DFT results

Compound; Symmetry; Case; Method; Remark; Result
Ba3Rh2O7; I4/mmm; -; rMS-RPBEl; -; "near-Fermi-level density of states (DOS, window half-width ≈ 0.4 eV) 0.603 states/eV per atom; spin polarisation of the electronic states near the Fermi level -32.50 %; maximum site-projected spin moment 0.460 Bohr magnetons"
triclinic Sr₂N₂I; P1̄, triclinic; substitutional La impurity at the Sr site (LaSr), on 1 of 12 sublattice sites; vdW-DF-cx; -; near-Fermi-level density of states (DOS, window half-width ≈ 0.4 eV) 0.387 states/eV per atom
Y3CuAl3Si2; P31m; Cd substituting for Al, 1 in 9; HSE12s; -; near-Fermi-level density of states (DOS, window half-width ≈ 0.4 eV) 0.350 states/eV per atom
rhombohedral Mo₃Co₃Al₂; R32, rhombohedral; substitutional Sn impurity at the Al site (SnAl), on 1 of 8 sublattice sites; DFT (r2SCAN); -; near-Fermi-level density of states (DOS, window half-width ≈ 0.4 eV) 0.870 states/eV per atom
orthorhombic Sc₅Si₂Sb; Fmmm, orthorhombic; substitutional Ti impurity at the Sc site (TiSc) (9-fold site), on 1 of 20 sublattice sites; hybrid DFT (HSE06); -; "near-Fermi-level density of states (DOS, window half-width ≈ 0.4 eV) 0.571 states/eV per atom; spin polarisation of the electronic states near the Fermi level 37.40 %; M_tot per cell 9.233 Bohr magnetons; maximum site-projected spin moment 1.263 Bohr magnetons"
HfTiSe2Te2; P3m1; -; vdW-DF3-opt2; -; near-Fermi-level density of states (DOS, window half-width ≈ 0.4 eV) 0.421 states/eV per atom
hexagonal IrCo₆Pt; P6̄m2, hexagonal; -; DFT (r2SCAN); -; "near-Fermi-level density of states (DOS, window half-width ≈ 0.4 eV) 0.770 states/eV per atom; spin polarisation of the electronic states near the Fermi level -56.46 %; maximum site-projected spin moment 2.017 Bohr magnetons"
hexagonal MnFe₆Ga; P6̄m2, hexagonal; -; DFT-PBEsol; doubtful; "near-Fermi-level density of states (DOS, window half-width ≈ 0.4 eV) 1.027 states/eV per atom; spin polarisation of the electronic states near the Fermi level 1.61 %; maximum site-projected spin moment 2.499 Bohr magnetons"
monoclinic InSb₂Te₃Se; Pm, monoclinic; -; r²SCAN+D3(BJ); -; near-Fermi-level density of states (DOS, window half-width ≈ 0.4 eV) 0.361 states/eV per atom
Eu3Cu2Zn2P4; P-3m1; As substituting for P (4-fold site), 1 in 12; DFT-PBEsol; -; "near-Fermi-level density of states (DOS, window half-width ≈ 0.4 eV) 1.746 states/eV per atom; spin polarisation of the electronic states near the Fermi level 94.73 %; M_tot per cell 62.99 Bohr magnetons; maximum site-projected spin moment 6.769 Bohr magnetons"
tetragonal Sr₂Zn₇Al; P4̄m2, tetragonal; neutral interstitial Al (Alᵢ), 30-site supercell; r²SCAN+rVV10; -; near-Fermi-level density of states (DOS, window half-width ≈ 0.4 eV) 0.400 states/eV per atom
La8Bi3Te4Se; R-3m; neutral La vacancy (next to 3 Bi and 3 Te), 32-atom cell; DFT (r2SCAN); -; near-Fermi-level density of states (DOS, window half-width ≈ 0.4 eV) 0.480 states/eV per atom